Simulation summary

* K<sub>2</sub>TiO<sub>3</sub> [No. 63]: at 0 K, the Pockels tensor maximum r<sub>ij</sub>^S 0.00 pm/V, maximum clamped EO figure of merit n³r/ε<sub>r</sub> (ε<sub>r</sub> in the field direction) 0.00 pm/V, constant-strain EO figure of merit n³r in the most favorable direction 0.0 pm/V
* Cs2S2O6 [P63mc]: at 0 K, r2SCAN maximum r<sub>ij</sub>^S 1.43 pm/V, maximum clamped EO figure of merit n³r/ε<sub>r</sub> (ε<sub>r</sub> in the field direction) 0.78 pm/V, constant-strain EO figure of merit n³r in the most favorable direction 5.0 pm/V
* BaPbBr<sub>3</sub>Cl [No. 26]: at 0 K, r2SCAN maximum r<sub>ij</sub>^S 17.29 pm/V, constant-strain EO figure of merit n³r in the most favorable direction 149.2 pm/V, maximum clamped EO figure of merit n³r/ε<sub>r</sub> (ε<sub>r</sub> in the field direction) 8.89 pm/V
* MgHg<sub>2</sub>ZnS<sub>4</sub> [No. 82]: at 0 K, r2SCAN maximum r<sub>ij</sub>^S 10.01 pm/V, clamped n³r/ε in the optimal direction (ε parallel to the applied field) 10.40 pm/V, maximum clamped electro-optic figure of merit n³r 156.2 pm/V
* NaZrMnH<sub>6</sub> [No. 216]: at 0 K, r2SCAN maximum r<sub>ij</sub>^S 16.01 pm/V, constant-strain EO figure of merit n³r in the most favorable direction 420.4 pm/V, maximum clamped EO figure of merit n³r/ε<sub>r</sub> (ε<sub>r</sub> in the field direction) 17.46 pm/V
* stibiocolumbite (NbSbO<sub>4</sub>): at 0 K, r2SCAN maximum r<sub>ij</sub>^S 14.88 pm/V, constant-strain EO figure of merit n³r in the most favorable direction 200.5 pm/V, maximum clamped EO figure of merit n³r/ε<sub>r</sub> (ε<sub>r</sub> in the field direction) 2.54 pm/V
* RbGeI<sub>3</sub> [No. 161]: at 0 K, r2SCAN maximum r<sub>ij</sub>^S 47.00 pm/V, maximum clamped electro-optic figure of merit n³r 528.9 pm/V, clamped n³r/ε in the optimal direction (ε parallel to the applied field) 45.74 pm/V
* PbCO<sub>3</sub> [No. 160]: at 0 K, r2SCAN+rVV10 maximum r<sub>ij</sub>^S 6.70 pm/V, maximum clamped electro-optic figure of merit n³r 62.3 pm/V, clamped n³r/ε in the optimal direction (ε parallel to the applied field) 3.10 pm/V
* SnWO4 [Cc]: at 0 K, r2SCAN maximum r<sub>ij</sub>^S 6.21 pm/V, constant-strain EO figure of merit n³r in the most favorable direction 56.3 pm/V, maximum clamped EO figure of merit n³r/ε<sub>r</sub> (ε<sub>r</sub> in the field direction) 5.42 pm/V
* CsNb<sub>2</sub>HO<sub>5</sub> [No. 109]: at 0 K, r2SCAN maximum r<sub>ij</sub>^S 36.08 pm/V, constant-strain EO figure of merit n³r in the most favorable direction 343.6 pm/V, maximum clamped EO figure of merit n³r/ε<sub>r</sub> (ε<sub>r</sub> in the field direction) 13.36 pm/V
* (NH4)2NaAlF6 [Fm-3m]: at 0 K, the Pockels tensor maximum r<sub>ij</sub>^S 0.00 pm/V, maximum clamped EO figure of merit n³r/ε<sub>r</sub> (ε<sub>r</sub> in the field direction) 0.00 pm/V, constant-strain EO figure of merit n³r in the most favorable direction 0.0 pm/V
* BaH<sub>2</sub>SiP<sub>4</sub>O<sub>14</sub> [No. 2]: at 0 K, the Pockels tensor maximum r<sub>ij</sub>^S 0.00 pm/V, maximum clamped EO figure of merit n³r/ε<sub>r</sub> (ε<sub>r</sub> in the field direction) 0.00 pm/V, constant-strain EO figure of merit n³r in the most favorable direction 0.0 pm/V
* KH3F4 [R-3c]: at 0 K, the Pockels tensor maximum r<sub>ij</sub>^S 0.00 pm/V, maximum clamped EO figure of merit n³r/ε<sub>r</sub> (ε<sub>r</sub> in the field direction) 0.00 pm/V, constant-strain EO figure of merit n³r in the most favorable direction 0.0 pm/V
* K<sub>3</sub>V<sub>5</sub>O<sub>14</sub> [No. 157]: at 0 K, r2SCAN maximum r<sub>ij</sub>^S 15.67 pm/V, constant-strain EO figure of merit n³r in the most favorable direction 117.2 pm/V, maximum clamped EO figure of merit n³r/ε<sub>r</sub> (ε<sub>r</sub> in the field direction) 8.60 pm/V
* LaScS<sub>3</sub> [No. 62]: at 0 K, the Pockels tensor maximum r<sub>ij</sub>^S 0.00 pm/V, maximum clamped EO figure of merit n³r/ε<sub>r</sub> (ε<sub>r</sub> in the field direction) 0.00 pm/V, constant-strain EO figure of merit n³r in the most favorable direction 0.0 pm/V
* Ba<sub>2</sub>CaTi<sub>3</sub>O<sub>9</sub> [No. 25]: at 0 K, r2SCAN maximum r<sub>ij</sub>^S 86.60 pm/V, constant-strain EO figure of merit n³r in the most favorable direction 1013.4 pm/V, maximum clamped EO figure of merit n³r/ε<sub>r</sub> (ε<sub>r</sub> in the field direction) 10.01 pm/V
* NaTiO(AsO<sub>4</sub>) [No. 9]: at 0 K, r2SCAN maximum r<sub>ij</sub>^S 39.21 pm/V, maximum clamped electro-optic figure of merit n³r 358.0 pm/V, clamped n³r/ε in the optimal direction (ε parallel to the applied field) 16.79 pm/V
* LaAgTa<sub>4</sub>O<sub>12</sub> [No. 38]: at 0 K, r2SCAN maximum r<sub>ij</sub>^S 13.88 pm/V, constant-strain EO figure of merit n³r in the most favorable direction 159.2 pm/V, maximum clamped EO figure of merit n³r/ε<sub>r</sub> (ε<sub>r</sub> in the field direction) 1.66 pm/V
* RbBa(CO<sub>3</sub>)F [No. 44]: at 0 K, r2SCAN maximum r<sub>ij</sub>^S 4.96 pm/V, constant-strain EO figure of merit n³r in the most favorable direction 19.0 pm/V, maximum clamped EO figure of merit n³r/ε<sub>r</sub> (ε<sub>r</sub> in the field direction) 2.43 pm/V
* BNH<sub>2</sub> [No. 160]: at 0 K, r2SCAN+rVV10 maximum r<sub>ij</sub>^S 2.70 pm/V, maximum clamped electro-optic figure of merit n³r 16.6 pm/V, clamped n³r/ε in the optimal direction (ε parallel to the applied field) 4.57 pm/V
* Cs<sub>3</sub>Tl<sub>4</sub>Ca<sub>2</sub>Cl<sub>11</sub> [No. 44]: at 0 K, r2SCAN maximum r<sub>ij</sub>^S 17.10 pm/V, maximum clamped electro-optic figure of merit n³r 82.7 pm/V, maximum clamped EO figure of merit n³r/ε<sub>r</sub> (ε<sub>r</sub> in the field direction) 8.24 pm/V
* PbTiGeO<sub>5</sub> [No. 15]: at 0 K, r2SCAN maximum r<sub>ij</sub>^S 82.23 pm/V, constant-strain EO figure of merit n³r in the most favorable direction 1057.0 pm/V, maximum clamped EO figure of merit n³r/ε<sub>r</sub> (ε<sub>r</sub> in the field direction) 10.41 pm/V
* AgAuBr<sub>2</sub> [No. 5]: at 0 K, r2SCAN maximum r<sub>ij</sub>^S 3.44 pm/V, maximum clamped electro-optic figure of merit n³r 39.0 pm/V, clamped n³r/ε in the optimal direction (ε parallel to the applied field) 6.80 pm/V
* CdVO2(PO4) [P1]: at 0 K, r2SCAN maximum r<sub>ij</sub>^S 8.90 pm/V, constant-strain EO figure of merit n³r in the most favorable direction 63.5 pm/V, maximum clamped EO figure of merit n³r/ε<sub>r</sub> (ε<sub>r</sub> in the field direction) 7.13 pm/V